First-principles data

When tetragonal NbSi<sub>2</sub>C<sub>3</sub> [I-4m2] is calculated with HSE06, the density of states within about 0.2 eV of the Fermi level is 0.332 states/eV per atom.